Calculations on a surface Mo atom (bonded to 10 Mo, and to C of the adsorbate; level with the adsorbate-free surface's top heavy atom; one of 4 alike) beside reacted HfCp2Me2 (split into C11H13Hf (on Mo) and CH3 (on Mo)) on bare Mo(110) (coverage 0.89 per nm²) with PBEsol ΔSCF on r²SCAN+rVV10 geometries (remark: its lab check passed, but had no case like this; other products may be lower) yield an EB(Mo 3d5/2) (EF = 0, calibrated to one experimental line) of 227.73 eV and a Mo 3d5/2 binding energy shift relative to the substrate peak of -0.17 eV.

Calculations on B3-type GaN with In at 16.7% cation-site occupancy (relaxed lattice parameters and positions (zero stress), one Ga40In8N48 SQS, no configurational averaging) with r²SCAN+rVV10 (remark: not checked against measurements) yield an energy above the wurtzite phase of 15.1 meV per formula unit.

Calculations on CH2CCH2/Co(0001) with r²SCAN+rVV10//rev-vdW-DF2 (remark: the same calculation in rev-vdW-DF2 missed its lab check; the program warned about an electronic state) yield an energy of adsorption (negative = exothermic) of -1.82 eV and a formation energy with CH4(g) and H2(g) as reference states of 3.38 eV.

Calculations on an O atom (bonded to 3 In; 3.59 Å from the defect) at interstitial H (charge +1; as a hydroxyl; nearest metals Zn at 2.7 Å, In at 2.7 Å, In at 2.9 Å, Zn at 3.0 Å and In at 3.2 Å) in amorphous In-Zn-O with In:Zn = 2:1 with HSE06 on r²SCAN geometries (remark: such values missed their lab check; a learned potential made the glass) yield a ¹⁷O QCC (C_Q) of 3.65 MHz.

Calculations on the etch step (*Si)2(*SiH)SnH + F2(g) → (*Si)(*SiH)SnHF + *SiF (F2 breaking the Sn-Si back bond; Sn in place of the reacting Si atom) on Si(100)-2×1 with the dangling bond of every dimer atom saturated by one H (lateral cell size: 1.18 nm²) with HSE06-D3(BJ)//r²SCAN+rVV10 (remark: not checked against measurements) yield a ΔE_rxn from isolated reactants to product of -5.89 eV.

With LAK on r²SCAN geometries, we obtain for an O atom (bonded to 2 In and 1 Zn; 3.30 Å from the defect) at an O vacancy holding one H (charge -1; as H on metal; the missing O was bonded to 2 Ga and 1 Zn; nearest metals Zn at 1.5 Å, Ga at 1.7 Å, Ga at 2.1 Å, In at 3.3 Å and In at 3.8 Å) in amorphous InGaZnO4 of low density (5.24 g/cm³) (remark: such values missed their lab check; a learned potential made the glass; metals trap two of the electrons, and in HSE06 such forms are almost never as stable as charge +1) a ¹⁷O QCC (C_Q) of 3.32 MHz.

Calculations on the gas-phase ligand exchange MoO2F2 + BH3 → MoH(O)2F + BH2F with CCSD(T)//ωB97X-D3(BJ) (remark: not checked against measurements) yield a reaction enthalpy ΔHr (298 K) of -27.9 kJ/mol.

With r²SCAN + Landauer transport, we obtain for Cu substituting for Al at the Σ5 (210)[001] symmetric tilt grain boundary in L12 Al3Sc (0.89 solute atoms per nm²) (remark: this method missed its lab check on pure metals' clean boundaries; may not be converged) an added area-specific resistance vs. the undoped boundary of 0.28 fΩ m², an areal resistance of 1.82 fΩ m², a mean electron reflectance of 51.1 % and a Landauer conductance per unit area of 0.2815 ×10¹⁵ S/m².

Calculations on P42/nmc tetragonal ZrO2, Ba on 6.25% of cation sites, compensating O vacancies on 3.12% of O sites (polar-phase (111) in-plane lattice, ε∥ = -2%, this phase in its lowest-energy epitaxial orientation, single quasirandom Zr30Ba2O62 supercell) with r²SCAN+rVV10 (remark: not checked against measurements; the tetragonal cell is distorted, and is tetragonal only on average) yield a calculated E_gap (counting any defect levels) of 4.2 eV.

Calculations on the P–Ga complex (P_Si–Ga_Si) in α-quartz silicon(IV) oxide (charge -1, spin 1/2, about C1 symmetry, nucleus: P with 4 O at 1.54 to 1.70 Å, part of the defect and with the most spin) with DD-PBE0 on HSE06 geometries (remark: this charge is never the stable one; the isotropic part lacks core polarization) yield an isotropic ³¹P hyperfine coupling constant of 3225 MHz and a dipolar ³¹P hyperfine coupling T (A∥ = A_iso + 2T) of 148 MHz.

Calculations on gaseous InMe2(NC4H8) (name: dimethyl(pyrrolidino)indium) with ωB97M-V//ωB97X-D3(BJ) yield a proportion of N 2p character in the vertically ionised molecular orbital of 72 %, a proportion of H 1s character in the vertically ionised molecular orbital of 13 %, a proportion of C 2p character in the vertically ionised molecular orbital of 6 %, a proportion of In 5p character in the vertically ionised molecular orbital of 6 % and a root-mean-square radius of the orbital emptied on vertical ionisation of 1.5 angstrom.

With scalar-relativistic CCSD(T), we obtain for a neutral Rh atom interacting with a neutral Au atom in vacuum (lowest electronic state found, unrestricted calculation) (remark: unlike r2SCAN's) a net unpaired electron count at an internuclear distance of 1.6 Å of 0.00.

With r²SCAN+rVV10 on rev-vdW-DF2 geometries, we obtain for an ordered monolayer of the amine C18H39N (R-NH2 → RNH2*, R = octadecyl) on bare α-Al2O3(0001) (3.41 molecules per nm², 2 per cell) (remark: this kind of calculation missed its lab check; such changes were mostly too negative) a coating-induced vacuum level shift without band bending of -2.06 eV.

With transition-state theory on HSE06-D3(BJ)//r²SCAN+rVV10, we obtain for tetrakis(ethylmethylamido)hafnium adsorbed on a full inhibitor layer of (dimethylamino)trimethylsilane (bound by SiMe3(NMe2) + H* → SiC3H9* + C2H7N; 2.5 per nm²), less one molecule per cell, on amorphous HfO2 with 6.7 OH/nm² (1.19 nm² periodic slab model) (remark: not checked against measurements; crowded by its periodic images; one patch of a glass that a learned potential made; with estimated vibrations) an Arrhenius desorption activation energy of the intact molecule at 250 °C of 1.30 eV, a decadic logarithm of the molecular desorption rate constant in s⁻¹ at 150 °C of 5.0, a decadic logarithm of the molecular desorption rate constant in s⁻¹ at 250 °C of 8.0 and a decadic logarithm of the molecular desorption rate constant in s⁻¹ at 350 °C of 10.0.

Calculations on a single tungsten adatom on Ru(0001) whose surface layer is a quarter In with transition-state theory on PBEsol (remark: not checked against measurements; the added element's arrangement is assumed; the prefactor is assumed, and may be tenfold off) yield a site-exchange rate per path with a top-layer atom, 25 °C of 8.9e-31 s⁻¹, a site-exchange rate per path with a top-layer atom, 100 °C of 3.2e-22 s⁻¹, a site-exchange rate per path with a top-layer atom, 250 °C of 1.8e-12 s⁻¹ and a site-exchange rate per path with a top-layer atom, 400 °C of 4.4e-07 s⁻¹.

With DFT (r2SCAN), we obtain for an In atom (bonded to 6 O; 3.36 Å from the defect) at interstitial H (charge -1; as H on metal; nearest metals Zn at 1.8 Å, In at 1.8 Å, Ga at 2.5 Å, Ga at 3.1 Å and In at 3.2 Å) in amorphous In-Ga-Zn oxide (In:Ga:Zn = 2:2:1) (remark: such values missed their lab check, which had only other elements; a learned potential made the glass; usually not the lowest form at this charge) a ¹¹⁵In quadrupole coupling C_Q (eQV_zz/h) of 129 MHz and a η (EFG) of 0.88.

With binary-encounter-Bethe (BEB) theory on Hartree-Fock orbitals with an ωB97M-V threshold, we obtain for gaseous BMe(OtBu) (name: (tert-butoxo)(methyl)boron) (remark: not checked against measurements) a total electron ionization cross section at 50 eV of 15.3 Å², a total electron ionization cross section at 70 eV of 16.5 Å², a total electron ionization cross section at 100 eV of 16.2 Å², a total electron ionization cross section at 200 eV of 13.0 Å², a total electron ionization cross section at 500 eV of 7.65 Å² and a total electron ionization cross section at 1000 eV of 4.65 Å².

Calculations on an O self-interstitial (O_i) in monoclinic zirconium(IV) oxide (charge +1, spin 1/2, about C1 symmetry, nucleus: Zr with 8 O at 2.07 to 2.59 Å, 2.59 Å from the atom with the most spin) with PBEsol on HSE06 geometries (remark: this charge is never the stable one; the isotropic part lacks core polarization) yield a ⁹¹Zr anisotropic hyperfine coupling constant b (A∥ = a + 2b) of 0.05 MHz.

Calculations on the transition state of the gas-phase protolysis TiBr4 + (CH3)3CNH2 → Ti((CH3)3CNH)Br3 + HBr (singlet path) with ωB97X-D3(BJ) yield a breaking Ti–Br bond length of 3.39 angstrom, a Mayer bond order of the breaking Ti–Br bond of 0.23, a breaking H–N bond length of 1.39 angstrom, a Mayer bond order of the breaking H–N bond of 0.27, an interatomic distance R(Ti-N) of the incipient bond of 1.92 angstrom and a MBO of the forming Ti–N bond of 0.96.

With r²SCAN+rVV10//rev-vdW-DF2, we obtain for the reaction CO2* → CO* + O* on Ru/Si-terminated CsCl-type RuSi(110) (remark: the same calculation in rev-vdW-DF2 missed its lab check) an energy barrier for the surface reaction from the adsorbed initial state of 0.27 eV and a TS energy vs. gas-phase reactant of 0.04 eV.

Calculations on the reaction Mo(N(CH3)2)4* → Mo(CH3NCH2)(N(CH3)2)3* + H* on Si-terminated tetragonal MoSi2(112) precovered with 15.7 Si per nm² (periodic surface cell of 1.65 square nanometres) with r²SCAN+rVV10//rev-vdW-DF2 (remark: the same calculation in rev-vdW-DF2 missed its lab check on clean surfaces' barriers; the barrier may be too high, as the path starts above the reactants' lowest state; the layer rearranges into a lower form than its reference; the search may have missed a lower arrangement of the layer; the layer is metastable; the clean surface's value is doubtful; it binds differently on the clean surface) yield a transition-state destabilisation relative to the clean surface, both energies referenced to the gas (positive = less stable) of -1.20 eV.

With DFT (PBEsol), we obtain for an interstitial B atom (B_i) in carbon in Fd-3m, no. 227 (in the q = -1 charge state) (remark: from a small supercell, whose images affect the defect strongly) a minimum principal value of the onsite force-constant tensor Φii of the boron atom of 33.7 eV/Å², a middle eigenvalue of the on-site force-constant matrix of B of 35.8 eV/Å² and an on-site force constant of B along the stiffest direction of 39.6 eV/Å².

With harmonic transition-state theory on RPBE//rev-vdW-DF2, we obtain for the reaction NiHCl* + H* → NiCl* + H2* on Al/Ni-terminated NiAl(110) a log10 of the forward rate constant in s⁻¹ at 200 °C, per site at unit coverages of 3.7, a log10 of the forward rate constant in s⁻¹ at 300 °C, per site at unit coverages of 5.3, a log10 of the forward rate constant in s⁻¹ at 400 °C, per site at unit coverages of 6.5 and a log10 of the reverse rate constant in s⁻¹ at 300 °C, per site at unit coverages of 6.2.

With r²SCAN molecular dynamics, we obtain for the recoil ejection of C from the surface of bare WC(0001), ending in W (one trajectory with 12.58 eV imparted along the outward normal to C lying 1.35 Å below the uppermost atom and held to the surface by 6 C-W bonds, 0.88 nm² surface cell at 0 K) an upward displacement of the C atom at 33.83 fs of 3.57 angstrom, an upward displacement of the C atom at 40.21 fs of 4.01 angstrom, an upward displacement of the C atom at 49.88 fs of 4.54 angstrom, an upward displacement of the C atom at 62.4 fs of 5.07 angstrom and an upward displacement of the C atom at 74.99 fs of 5.51 angstrom.

With LC-ωPBE-D3(BJ)/SMD//B3LYP-D4, we obtain for the aqueous cleavage of the Si-N bond of Si(NH2)3-NH2 (a cluster model of silicon nitride) by water (helped by acetic acid) (3 further explicit waters, etchant at 1 mol/L, associative path) (remark: this method missed its lab check; ωB97M-V's Si-N barriers are far below those from measured etch rates) a ΔG‡(25 °C, largest rise from reactants or any earlier minimum) of 43.9 kJ/mol and a log10 of the per-bond transition state theory rate in s⁻¹ at 25 °C in 1 M etchant of 5.1.

With HSE06 on r²SCAN+rVV10 geometries, we obtain for antipolar orthorhombic (Pbca) ZrO2 with Ce on 12.5% of the cation sites, with the dopants clustered on neighbouring sites (variable-cell relaxation to zero stress, Zr28Ce4O64 supercell) (remark: not checked against measurements) a total energy relative to the ferroelectric orthorhombic phase (Pca21) of -1.0 meV per formula unit.

With DFT (r2SCAN), we obtain for rock-salt Zn0.67Mg0.33O doped with 16.7 at.% Be (cation basis) (relaxed lattice parameters and positions (zero stress), one Zn24Mg16Be8O48 SQS, no configurational averaging) (remark: not checked against measurements) a unit-cell edge length a of 4.223 angstrom.

With RPBE + transition-state theory with a kT/h prefactor, we obtain for a Si dangling bond (backed by two Si and one O) near the interface of SiO2 on Si(001) (model 3) (0.7 Å into the Si from interface 2, total charge 0, reaction: Si-H → bare Si + H in a nearby bond) (remark: one path at one site in one model; the same calculation in HSE06 missed its lab check) a log10 of the forward rate constant (s⁻¹) from the ZPE-corrected barrier at 125 °C of -20.0, a log10 of the forward rate constant (s⁻¹) from the ZPE-corrected barrier at 400 °C of -6.3, a log10(k_reverse [s⁻¹]) at 125 °C, incl. ZPE of 5.0 and a log10(k_reverse [s⁻¹]) at 400 °C, incl. ZPE of 8.5.

Calculations on the metal atom (of those within 4 Å) whose 1s level changes most at interstitial H (charge +1) in a-InGaZnO (In:Ga:Zn = 1:1:4) with DFT (r2SCAN) (remark: such values missed their lab check; a learned potential made the glass; some sites include a lasting rearrangement of the glass) yield a mean absolute ⁶⁷Zn quadrupolar coupling constant C_Q over 8 sites where that atom is Zn of 24.1 MHz, a 8-site minimum of the magnitude of C_Q = eQV_zz/h for Zn-67 where the atom in question is Zn of 7.1 MHz, a max abs(C_Q) of ⁶⁷Zn over 8 sites where the atom is Zn of 56.7 MHz and a ⁶⁷Zn NQCC (C_Q) magnitude scatter (1σ, N = 8 Zn sites) of 15.1 MHz.

With hybrid DFT (HSE06), we obtain for N on O's site in amorphous Ga-Zn oxide (Ga:Zn = 1:1) (at an O site originally bonded to Ga at 1.92 Å, Ga at 1.96 Å, Zn at 2.00 Å, Zn at 2.21 Å, Fermi level at the conduction band minimum, against ½N2 and ½O2) (remark: a learned potential made the glass; not checked against measurements, and a related check on crystals missed; a single hole may be bound too weakly; one site in one model) an E_f (q = 0) of 4.86 eV.

With ωB97M-V/SMD//B3LYP-D4 with 12 explicit outer waters, we obtain for the reaction [Co(H2O)6]²⁺ + CO3²⁻ ⇌ [Co(CO3)(H2O)4] + 2 H2O in aqueous solution (ligand, in any protonation state: carbonate) (remark: this method missed its lab check; the method's mean absolute error on like measurements is 1.8 log units) a log K for binding at 25 °C of 8.3 and a standard Gibbs free energy of reaction at 25 °C of -47.5 kJ/mol.

Calculations on a Sn atom (bonded to 2 N) of gaseous bis(bis(trimethylsilyl)amido)tin (Sn(hmds)2) (isolated gas-phase molecule) with PBEsol ΔSCF on r²SCAN+rVV10 geometries yield a core-level Sn 3d5/2 binding-energy shift (relative to Sn bonded to 4 C in gaseous SnMe4) of 0.41 eV.